Calculated properties

formula  space group  method  remark  result
magnesium mercury zinc selenide (MgHg2Zn3Se6)  P3m1  r²SCAN  without LO-TO splitting  highest phonon wavenumber at q = 0 (without LO–TO splitting) 313 1/cm
magnesium mercury sulfide (Mg2Hg5S7)  R3m  r²SCAN  -  atomic volume 25.0 A^3/atom
indium tin antimonide (InSnSb)  P3m1  PBEsol  -  lowest zone-center optical phonon frequency (negative if imaginary) 85.06 1/cm
AlGa3N2P2  I4/mmm  GAM  -  atomic volume 13.4 A^3/atom